Simulation summary

[N12] HfTa2Nb3N6 (P-6m2), Zr substituting for Ta, 1 in 8: density of states within about 0.4 eV of the Fermi level = 0.252 states/eV per atom
[r²SCAN] orthorhombic NiIrSr (Imma, #74): density of states within about 0.4 eV of the Fermi level = 0.712 states/eV per atom
[r²SCAN] trigonal Al5Cu5Co2 (P3m1, #156), Pt_Co defect (next to 6 Al and 6 Co), x_Pt = 16.7%: density of states within about 0.4 eV of the Fermi level = 0.387 states/eV per atom, spin polarisation near the Fermi level = -13.60 %, net spin moment of the cell = 6.122 μB, largest spin moment on one atom = 1.444 μB
[BEEF-vdW] WPt2Ni2 (C2/m), neutral H interstitial, 30-atom cell: density of states within about 0.4 eV of the Fermi level = 0.789 states/eV per atom
[WC] tetragonal NiCoFe14 (I4/mmm, #139): density of states within about 0.4 eV of the Fermi level = 0.975 states/eV per atom, spin polarisation near the Fermi level = 8.29 %, largest spin moment on one atom = 2.403 μB
[r2SCAN+D3(BJ)-ATM] hexagonal Rh3Ta4 (P6/mmm, #191), neutral Ta_Rh defect, calculated in a cell of 28 atoms: density of states within about 0.4 eV of the Fermi level = 0.772 states/eV per atom
[AM05] monoclinic TaCaBa2O6 (C2/m, #12): density of states within about 0.4 eV of the Fermi level = 0.840 states/eV per atom
[r²SCAN] monoclinic Sn3Ge6Si (Cm, #8), Sb_Sn defect (site 1 of 3), on 1 of 9 sublattice sites: density of states within about 0.4 eV of the Fermi level = 0.186 states/eV per atom